Crystal; Symmetry; Case; Method; Remark; Result
Zr3SnO8; P-43m, #215; gallium replacing tin (Ga_Sn), 1 in 4; r2SCAN+rVV10; -; "total spin magnetic moment of the cell 1 μ_B; largest on-site spin moment 0.086 μ_B"
Rb2VAs2; Ibam; Cr substituting for V, 1 in 6; PBEsol; doubtful: it relaxed to a cell whose proportions differ from the given one's by over 8%; "total spin magnetic moment of the cell 7 μ_B; largest on-site spin moment 2.092 μ_B"
Sr2MgPoO6; C2/m, #12; bismuth replacing polonium (Bi_Po), 1 in 4; vdW-DF2; doubtful; "total spin magnetic moment of the cell 0.312 μ_B; largest on-site spin moment 0.027 μ_B"
CaTiGe2O7; C2, #5; fluorine replacing oxygen (F_O) (site 2 of 4), 1 in 21; r2SCAN; -; "total spin magnetic moment of the cell 1 μ_B; largest on-site spin moment 0.443 μ_B"
SnGe3Si2N8; R-3m; neutral Sn vacancy, 56-atom cell; optB88-vdW; -; "total spin magnetic moment of the cell 3.901 μ_B; largest on-site spin moment 0.423 μ_B"
gadolinium orthoniobate (GdNbO4); C2/c, #15; hydrogen replacing oxygen (H_O) (4-fold site), 6.25% H; r2SCAN; -; "total spin magnetic moment of the cell 29 μ_B; largest on-site spin moment 6.934 μ_B"
spinel nickel orthogermanate; -; copper replacing germanium (Cu_Ge), 1 in 8; r2SCAN; doubtful; "total spin magnetic moment of the cell 29 μ_B; largest on-site spin moment 1.671 μ_B"
SrPuO4; R-3m; neutral Pu-on-Sr antisite, 24-atom cell; HSE06; -; "total spin magnetic moment of the cell 14 μ_B; largest on-site spin moment 3.039 μ_B"
Rb4CuSi2O7; P-1, #2; neutral native rubidium interstitial (Rb_i), 28-atom cell; PBEsol; -; "total spin magnetic moment of the cell 1 μ_B; largest on-site spin moment 0.544 μ_B"
zinc telluride (ZnTe); F-43m, #216; scandium replacing zinc (Sc_Zn), 1 in 16; WC; -; "total spin magnetic moment of the cell 0.926 μ_B; largest on-site spin moment 0.479 μ_B"
MgVO3; Cmcm; Ge substituting for Mg, 1 in 8; PBEsol; -; "total spin magnetic moment of the cell 8 μ_B; largest on-site spin moment 0.780 μ_B"
wurtzite magnesium telluride; -; silicon replacing tellurium (Si_Te), 1 in 18; HSE06; -; "total spin magnetic moment of the cell 2 μ_B; largest on-site spin moment 0.775 μ_B"
Li2UMo2O10; P-1, #2; fluorine replacing oxygen (F_O) (site 4 of 5), 10% F; r2SCAN; -; "total spin magnetic moment of the cell 1 μ_B; largest on-site spin moment 0.505 μ_B"
silver aluminium telluride (AgAlTe2); I-42d, #122; lutetium replacing silver (Lu_Ag), 1 in 10; PBEsol; doubtful; "total spin magnetic moment of the cell 0.752 μ_B; largest on-site spin moment 0.196 μ_B"
Mg3Nb6O11; P-3m1, #164; gadolinium replacing niobium (Gd_Nb), 1 in 12; revM11; doubtful; "total spin magnetic moment of the cell 6 μ_B; largest on-site spin moment 6.919 μ_B"
CsIO3; Pmn21; Ti substituting for I, 1 in 6; PBEsol; doubtful: it relaxed to a cell whose proportions differ from the given one's by over 8%; "total spin magnetic moment of the cell 1 μ_B; largest on-site spin moment 0.464 μ_B"
Ba2CuSi2O7; C2/c; neutral Ba vacancy, 24-atom cell; PBEsol+U; -; "total spin magnetic moment of the cell 0.000 μ_B; largest on-site spin moment 0.010 μ_B"
RbMg4Sb3; R-3m, #166; indium replacing magnesium (In_Mg) (4-fold site), 1 in 16; MS0; doubtful: the moment doesn't fit the electron count, so bands are partly filled on this k-mesh; "total spin magnetic moment of the cell 0.556 μ_B; largest on-site spin moment 0.092 μ_B"
KTaO3; Pm-3m; Zr substituting for Ta, 1 in 8; r2SCAN; doubtful; "total spin magnetic moment of the cell 0.333 μ_B; largest on-site spin moment 0.032 μ_B"
tungstic oxide (WO3); P4/nmm, #129; rhodium replacing tungsten (Rh_W), 1 in 8; optPBE-vdW; -; "total spin magnetic moment of the cell 2.999 μ_B; largest on-site spin moment 0.893 μ_B"
Mo2VSe2Te4; P3m1, #156; arsenic replacing selenium (As_Se) (site 1 of 2), 1 in 8; r2SCAN+rVV10; -; "total spin magnetic moment of the cell 5 μ_B; largest on-site spin moment 1.431 μ_B"
wolframite-type gallium orthotantalate; -; zinc replacing tantalum (Zn_Ta), 1 in 4; WC; -; "total spin magnetic moment of the cell 3 μ_B; largest on-site spin moment 0.412 μ_B"
CdTiO3; Pmc21; neutral Ti vacancy, 40-atom cell; r2SCAN; -; "total spin magnetic moment of the cell 4 μ_B; largest on-site spin moment 0.837 μ_B"
NaCl-type tin(II) selenide; -; iridium replacing tin (Ir_Sn), 1 in 16; PBEsol; doubtful: the moment doesn't fit the electron count, so bands are partly filled on this k-mesh; "total spin magnetic moment of the cell 0.852 μ_B; largest on-site spin moment 0.218 μ_B"
Ag3NbS4; P-43m, #215; cadmium replacing silver (Cd_Ag), 1 in 12; WC; -; "total spin magnetic moment of the cell 1 μ_B; largest on-site spin moment 0.300 μ_B"
VTiTaO6; P4_2nm, #102; neutral antisite titanium on the vanadium sublattice (Ti_V), 36-atom cell; r2SCAN+D3(BJ); -; "total spin magnetic moment of the cell 7 μ_B; largest on-site spin moment 1.765 μ_B"
stannite Cu2HgSnSe4; -; tantalum replacing tin (Ta_Sn), 1 in 4; LDA; doubtful; "total spin magnetic moment of the cell 0.239 μ_B; largest on-site spin moment 0.080 μ_B"
In3PAs2; P6_3mc, #186; neutral vacancy on the phosphorus sublattice (V_P), 36-atom cell; LDA; doubtful; "total spin magnetic moment of the cell 0.330 μ_B; largest on-site spin moment 0.054 μ_B"
KTlCl2; R-3m, #166; neutral hydrogen interstitial defect (H_i), 28-atom cell; MS-PBEl; -; total spin magnetic moment of the cell 1 μ_B
brownmillerite-type C2A; -; selenium replacing aluminum (Se_Al) (4-fold site), 1 in 8; r2SCAN+rVV10; -; "total spin magnetic moment of the cell 1 μ_B; largest on-site spin moment 0.227 μ_B"
K2WO3S; P-1, #2; antimony replacing sulfur (Sb_S), 1 in 4; r2SCAN+D3(BJ); -; "total spin magnetic moment of the cell 1 μ_B; largest on-site spin moment 0.339 μ_B"
Np4SO3; Pm-3m, #221; tantalum replacing neptunium (Ta_Np) (next to 4 O and 2 S), 12.5% Ta; PBEsol; -; "total spin magnetic moment of the cell 24.41 μ_B; largest on-site spin moment 3.204 μ_B"